First-principles data

Crystal; Symmetry; Method; Remark; V/N [Å^3/atom]
ZrTiCl5F; I4mm; SevenNet-l3i5 (machine-learned potential); not the ground state; 28.3